DFT results

At the r2SCAN+D3(BJ) level, Y2H2BrI3 in P-6m2 (P3m1 order with 15% unlike pairs) (remark: doubtful) shows an electron effective mass m* of 0.85 m_0. At the HSE06+D3 level, Se2S in P1 (-2.4% biaxial strain in the (001) plane) shows an electron effective mass m* of 0.45 m_0. At the AM05 level, LiCa$_2$AgCl$_6$ in R3 shows an electron effective mass m* of 0.53 m_0. According to LDA, C$_6$Al$_2$Cl$_{10}$N$_2$S$_4$ in P$\bar{1}$ (-2% uniaxial strain along [001]) (remark: doubtful) has an electron effective mass m* of 2.21 m_0. At the r2SCAN+D3(BJ) level, C$_{10}$H$_{10}$O$_4$Se$_2$ in P$\bar{1}$ (remark: doubtful) shows an electron effective mass m* of 1.68 m_0. According to rVV10, C$_{20}$H$_{16}$Br$_2$ in P$\bar{1}$ (-0.8% biaxial strain in the (001) plane) (remark: doubtful) has an electron effective mass m* of 1.49 m_0. At the HSE06+D3(BJ) level, C$_7$H$_3$F$_2$N in P2$_1$/m (at 3 GPa) shows an electron effective mass m* of 1.89 m_0. According to r²SCAN, chalcopyrite CuAlS$_2$ has an electron effective mass m* of 0.43 m_0. Experimentally, it has an electron mass of 0.12 m_e (single crystal, exciton reflectivity analysis). According to r²SCAN, Cs$_4$ZnCdSb$_2$H$_2$ in Pm (+1% uniaxial strain along [001]) has an electron effective mass m* of 0.43 m_0. According to rVV10, C$_2$H$_9$N$_4$O$_4$P in Cc (remark: doubtful) has an electron effective mass m* of 2.99 m_0. At the AM05 level, Na2AlH5 in P4/mmm shows an electron effective mass m* of 0.44 m_0. At the mBJ level, LaAlOSe$_2$ in P4/nmm shows an electron effective mass m* of 1.69 m_0. At the HSE06+D3 level, C4Cl3CoO4Ge in R3 (on the lattice of C4Cl3CoO4Sn) shows an electron effective mass m* of 2.87 m_0. According to HSE06+D3(BJ), C$_{14}$H$_8$S$_2$ in P2$_1$/c (on the lattice of C14H8Se2) (remark: doubtful) has an electron effective mass m* of 2.37 m_0. At the GGA-PBEsol level, chalcopyrite CdSnP$_2$ in I$\bar{4}$2d (+3.6% shear strain between [110] and [001]) (remark: doubtful: the gap is so narrow that the bands may be inverted) shows an electron effective mass m* of 0.04 m_0. Experiment gives unstrained CdSnP2 (chalcopyrite, I-42d) an electron mass of 0.036 m_e (300 K). According to HSE, α-AgGaO$_2$ in R$\bar{3}$m (+2.25% biaxial strain in the (0001) plane) has an electron effective mass m* of 0.35 m_0.